DFT results

Compound  System  Functional  Remark  Result
amorphous Si2N2O  reaction Si-N + CH3OH → Si-OCH3 + H-N of one molecule with one Si-N bond, at one 1.73 Å bond picked for a low transition state, with the attacked Si bonded to 1 O and 3 N, and the leaving N to 3 Si at angles of 93° and 156° to the bond  r2SCAN+rVV10  a learned potential made the glass; other bonds change too  zero-point correction to the energy of the molecule beside the bond before it reacts (relative to the free gas and the empty glass) 0.14 eV
the aqueous half-reaction [WF4(OH)(H2O)] + e⁻ ⇌ [WF4(OH)(H2O)]⁻  -  PBE0-D3(BJ)/SMD//B3LYP-D4 with no outer waters and a literature proton hydration energy  the same calculation in ωB97M-V/SMD missed its lab check; the method's mean absolute error on like measurements is 0.38 V  standard reduction potential vs SHE -0.47 V